Formula & System & Theory & Remark & Result \\
\hline
clean amorphous InGaZnO₄ surface & C atom (bonded to 3 H and N; one of 6 alike) of intact adsorbed ZrCp(NMe2)3, coverage 0.86 per nm² & r2SCAN on r2SCAN+rVV10 geometries & one small patch, and a learned potential made the glass; at best metastable, as a reacted form is lower & Bader charge of C (ground state) 0.31 e; Bader charge of C (with the core hole, counting its charge) -0.78 e; adsorbate's gain of Bader electrons with the core hole (which overstates the charge transfer) 0.15; range of the initial-state C 1s shifts over the like atoms (highest less lowest) 0.70 eV \\
Ru(0001) with a quarter monolayer of atomic oxygen adsorbed at hcp hollows in a (2×2) arrangement & C atom (in C2H5; bonded to 2 H and C, and to Ru of the surface) of reacted GaEt3 (split into C4H10Ga (on Ru) and C2H5 (on Ru)), coverage 0.99 per nm² & r2SCAN on r2SCAN+rVV10 geometries & other products may be lower & Bader charge of C (ground state) -0.19 e; Bader charge of C (with the core hole, counting its charge) -1.09 e; adsorbate's gain of Bader electrons with the core hole (which overstates the charge transfer) 0.74 \\
hydroxylated α-Al₂O₃(0001) termination with 15.3 μ-OH/nm² & C atom (in C6H16HfN2; bonded to 3 H and N; one of 2 alike) of the adsorbed product of the step O-H* + O-Hf(NEtMe)3* → (O)2Hf(NEtMe)2* + HNEtMe (earlier: Hf(NEtMe)4 binds at O-H and loses NEtMe as HNEtMe), coverage 0.73 per nm² & r2SCAN on r2SCAN+rVV10 geometries & the product may have lower forms & Bader charge of C (ground state) 0.40 e; Bader charge of C (with the core hole, counting its charge) -0.75 e; adsorbate's gain of Bader electrons with the core hole (which overstates the charge transfer) 0.13 \\
α-cristobalite SiO₂(101) surface with 2.4 OSi(CH3)3 and 2.4 OH groups per nm² & surface C atom (bonded to 2 H and Si, and to C of the adsorbate; 0.3 Å below the adsorbate-free surface's top heavy atom) beside reacted CF2 (turned into CHF2 (with H from the slab, on C)), coverage 0.61 per nm² & r2SCAN on r2SCAN+rVV10 geometries & one of several forms of this termination; other products may be lower & Bader charge of C (ground state) -0.60 e; Bader charge of C (with the core hole, counting its charge) -1.36 e \\
Mo(110) surface with a 1/2 ML (2×1) oxygen overlayer in threefold sites & C atom (in C4H9S; bonded to 3 H and C) of reacted BuSH (split into C4H9S (on Mo) and H (on Mo)), coverage 0.89 per nm² & r2SCAN on r2SCAN+rVV10 geometries & other products may be lower; the hole is probably overscreened in this small cell & Bader charge of C (with the core hole, counting its charge) -1.09 e; adsorbate's gain of Bader electrons with the core hole (which overstates the charge transfer) 0.31 \\
4H-SiC & nearest-neighbor Oᵢ–Al_Si pair, 4H polytype, charge -1, on the Si site with 4 C at 1.88 to 1.89 Å & DFT (r2SCAN) & - & Bader charge of C (one atom 1.9 Å from the defect's centre) -2.77 e; Bader charge of C (mean over 2 atoms 2.1 Å from the defect's centre) -2.76 e; Bader charge of Si (one atom 2.2 Å from the defect's centre) 2.85 e; Bader charge of C (one atom 2.2 Å from the defect's centre) -1.50 e; Bader charge of Si (mean over 2 atoms 2.5 Å from the defect's centre) 2.76 e; Bader charge of Si (mean over 2 atoms 3.1 Å from the defect's centre) 2.77 e \\
hydroxylated m-HfO₂(1̄11) with terminal and bridging OH coverages of 2.3 and 2.3 nm⁻² & C atom (bonded to H, O and C, and to O of the surface) of intact adsorbed butanal, coverage 0.76 per nm² & r2SCAN on r2SCAN+rVV10 geometries & a bond of the surface opens & Bader charge of C (ground state) 1.07 e; Bader charge of C (with the core hole, counting its charge) -0.03 e; adsorbate's gain of Bader electrons with the core hole (which overstates the charge transfer) 0.62 \\
(0001) surface of β-Si₃N₄ with NH₂ and NH coverages of 6.0 and 6.0 nm⁻² & C atom (in CO; bonded to O, and to N and Si of the surface) of reacted CO (turned into CH2NO (with NH2 from the slab, on Si)), coverage 0.67 per nm² & r2SCAN on r2SCAN+rVV10 geometries & other products may be lower; less sure, as electrons probably drifted into a level that the hole pulls down & Bader charge of C (with the core hole, counting its charge) 0.06 e; adsorbate's gain of Bader electrons with the core hole (which overstates the charge transfer) 1.08 \\